First-principles data

r2SCAN+D4 gives MgCd2ZnS4 (#6) a static relative permittivity of 8.0.
DFT (LDA) predicts that CaAu2Se2 (#164) (in the unit cell of CaAg2Se2) has a lowest Γ-point phonon frequency excluding acoustic modes (imaginary reported as negative) of -49.34 cm⁻¹.
HISS predicts that InGa3TiSb5 (R3m) has a maximum local spin moment of 1.224 Bohr magnetons.
DFT-r2SCAN predicts that MgZr2Sn (#123) has a ρ of 6.216 g/cm^3, a ⟨d_NN⟩ of 3.095 Å, a cell length a of 4.377 Å, a unit-cell parameter c of 4.538 Å and a mean distance d_avg of the 12 nearest atoms from the Zr site of 3.133 Å.
DFT (LDA) gives rhombohedral KNbO3 (R3m) (+4.5% uniaxial strain along [11-20], other dimensions held) (remark: doubtful) a computed E_g of 1.99 eV.
DFT-HSE06 predicts that K4Na2PSb (#187) has an E_form of -0.40 eV per atom.
r2SCAN+D3(BJ)-ATM predicts that Mg4S5O3 (#146) (remark: doubtful) has an electron effective mass m* of 1.79 m_e.
DFT-PBEsol gives Al2B6N5P3 (#156) (under biaxial strain of -4.5% in the (0001) plane, other dimensions fixed) a strain-induced change in total energy of 62.95 meV per atom and a half-trace of the in-plane stress tensor (compression negative) of -24.94 GPa.
DFT-r2SCAN predicts that ZnPd5Al4 (#123) (in the unit cell of MgPd5Al4) has a phonon-limited basal-plane resistivity at 300 K of 9.883 μΩ·cm, a phonon-limited resistivity along the c axis at 300 K of 10.37 μΩ·cm, an e-ph coupling constant of 0.464 and an electron mean free path (EMFP) at 300 K of 11.31 nm.
DFT-HSE06 gives MgLuCu2 (#225) a volume per atom of 17.9 Å3/atom.
PET-OMat-S (machine-learned potential) gives NbCu2 (#71) (remark: doubtful: it relaxed to a cell whose proportions differ from the given one's by over 8%) a Hill-averaged shear modulus G_H of 44.70 GPa, a polycrystalline Young's modulus (Hill) of 122.7 GPa, an isotropic Poisson ratio (VRH) of 0.372, a polycrystalline longitudinal sound velocity of 5.032 km s⁻¹, a shear sound speed (polycrystalline) of 2.269 km s⁻¹ and an elastic Debye temperature θ_D of 315.9 K.
PET-MAD-S 1.6 (machine-learned potential) predicts that Rb2AsF5 (#107) has a lowest Γ-point phonon frequency excluding acoustic modes (imaginary reported as negative) of 66.09 cm⁻¹.
HSE06+D3(BJ) predicts that PtH2Br2 (Cmmm) has an E_form of -0.01 eV per atom.
MACE-MPA-0 (machine-learned potential) gives MnNi5 (#65) (in the unit cell of TaNi5) (remark: without LO-TO splitting) an ω_max(Γ) of 220 cm⁻¹.
r2SCAN+D3(BJ) gives Pt3Se4Te2 (P3m1) (remark: without LO-TO splitting) an ω_max(Γ) of 218 cm⁻¹.
PET-OMAD-S (machine-learned potential) predicts that W5Mo4 (#139) (-1% equibiaxial strain in (100)) has a volume per atom of 15.4 Å3/atom.